Computed values

compound  system  theory  remark  isotropic ⁹¹Zr HFCC [MHz]
m-zirconia  chlorine atom occupying an oxygen lattice site next to an yttrium atom occupying a zirconium lattice site, charge -1, spin 1/2, on the O site with 3 Zr at a mean 2.09 Å, about C1 symmetry, nucleus: Zr with 7 O at 2.06 to 2.29 Å, 3.11 Å from the atom with the most spin  HSE06 hybrid DFT  hardly checked against measurements for such a metal; much of the isotropic part may be the PAW potential's error; the isotropic part is numerically unsure by about 3 MHz; the orbital term is left out, and may be large; the isotropic part lacks core polarization  31.8